First-principles data

At the DD-PBE0 on HSE06 geometries level, N on Ge's site next to interstitial O in diamond-cubic Ge (space group Fd-3m) (at the measured lattice, charge 0, spin 1/2, about C1 symmetry, nucleus: Ge with 3 Ge at 2.45 Å, with the most spin) (remark: the isotropic part lacks core polarization) shows an isotropic ⁷³Ge hyperfine constant of -153 MHz and a ⁷³Ge anisotropic hf coupling A<sub>aniso</sub> (A∥ = A<sub>iso</sub> + 2A_aniso) of -19.0 MHz.